We ran r2SCAN+rVV10 on a Cl-on-S substitution (ClS) in W₂STe₃ [#31] (1 in every 4 substituted) and found that its substitution energy is 1.43 eV.
When a Li-on-Al substitution (LiAl) in chalcopyrite AgAlTe₂ (1 in every 8 substituted) is calculated with DFT (r2SCAN), the substitution energy is 0.89 eV.
We ran DFT-PBEsol on Li substituting for Cu in CuCr2S4 [Fd-3m] (1 in 4) and found that its substitution energy is -1.03 eV.
When a Br-on-Se substitution (BrSe) in Zr₃S₄Se₂ [#164] (1 in every 14 substituted) is calculated with PET-OMAD-S+D3(BJ) (machine-learned potential), the substitution energy is -0.94 eV.
We ran PET-MAD-S 1.6 (machine-learned potential) on an In-on-Ta substitution (InTa) in TaS₂ [#166] (1 in every 8 substituted) (remark: doubtful: it includes the strain energy of another functional's geometry) and found that its substitution energy is 2.42 eV.
When an I-on-Te substitution (ITe) (3-fold site) in Chevrel-phase Mo₃Te₄ (1 in every 16 substituted) is calculated with TM, the substitution energy is -0.38 eV.
When a Ni-on-Co substitution (NiCo) in YCoGa₅ [#123] (1 in every 4 substituted) is calculated with PET-OMat-S (machine-learned potential), the substitution energy is -0.05 eV.
When a Mo-on-Hf substitution (MoHf) (site 1 of 3) in Hf₅C₄N [#12] (1 in every 15 substituted) is calculated with SCAN+rVV10 (remark: doubtful: it includes the strain energy of another functional's geometry), the substitution energy is 3.09 eV.
When a Sn-on-Si substitution (SnSi) in Zr₃GeSi [#12] (1 in every 6 substituted) is calculated with DFT-PBEsol, the substitution energy is 1.25 eV.
When a Mo-on-W substitution (MoW) (site 1 of 3) in TaW₃S₅Se₃ [#156] (1 in every 9 substituted) is calculated with DFT (r2SCAN) (remark: doubtful: it includes the strain energy of another functional's geometry), the substitution energy is -0.26 eV.
When an Au-on-Ca substitution (AuCa) in rock salt CaO (1 in every 16 substituted) is calculated with DFT-PBEsol, the substitution energy is 7.04 eV.
We ran DFT-PBEsol on Bi substituting for Te in Pb2SnSe2Te [P-3m1] (1 in 4) (remark: doubtful) and found that its substitution energy is 1.32 eV.
We ran hybrid DFT (HSE06) on a Re-on-Mg substitution (ReMg) in calcium titanate-type MgAl₂O₄ (1 in every 6 substituted) (remark: doubtful: it includes the strain energy of another functional's geometry) and found that its substitution energy is 8.77 eV.
We ran rVV10 on a Rh-on-Ta substitution (RhTa) (site 1 of 2) in 6R-TaSe₂ (1 in every 8 substituted) and found that its substitution energy is 0.81 eV.
When a Ge-on-C substitution (GeC) in MAX-phase Nb₂GaC (1 in every 8 substituted) is calculated with PET-MAD-S 1.6 (machine-learned potential), the substitution energy is 3.78 eV.
When a P-on-As substitution (PAs) (site 2 of 2) in In₇As₄Sb₃ [#146] (1 in every 8 substituted) is calculated with DFT-PBEsol, the substitution energy is 0.04 eV.
When a Mn-on-Ni substitution (MnNi) (site 1 of 2) in FePdNi₆ [#187] (1 in every 18 substituted) is calculated with SevenNet-l3i5 (machine-learned potential), the substitution energy is 0.03 eV.
We ran BLYP on Cl substituting for Te in Hg2STe [P-4m2] (1 in 8) (remark: doubtful: it includes the strain energy of another functional's geometry) and found that its substitution energy is -0.55 eV.
We ran SevenNet-0 (machine-learned potential) on a Si-on-Se substitution (SiSe) (site 4 of 4) in NbSe₂ [#187] (1 in every 24 substituted) (remark: doubtful: it includes the strain energy of another functional's geometry) and found that its substitution energy is 2.22 eV.
We ran PET-MAD-S 1.6 (machine-learned potential) on Si substituting for Ga (next to 2 N) in Ga4NAs3 [Amm2] (1 in 16) and found that its substitution energy is -0.18 eV.
When an Al-on-Sn substitution (AlSn) (12-fold site) in Y₂Sn₃Sb [#141] (1 in every 12 substituted) is calculated with DFT (LDA) (remark: doubtful: it includes the strain energy of another functional's geometry), the substitution energy is 0.55 eV.
We ran LAK on a Pd-on-Sn substitution (PdSn) in SnS₂ [#141] (1 in every 8 substituted) (remark: doubtful: it includes the strain energy of another functional's geometry) and found that its substitution energy is 0.82 eV.
We ran DFT (r2SCAN) on a Ru-on-Fe substitution (RuFe) in spinel MnFe₂O₄ (1 in every 8 substituted) (remark: doubtful) and found that its substitution energy is 1.15 eV.
When a P-on-O substitution (PO) (site 2 of 4) in ScCu₄In₃O₈ [#10] (1 in every 16 substituted) is calculated with MACE-MPA-0 (machine-learned potential), the substitution energy is 4.28 eV.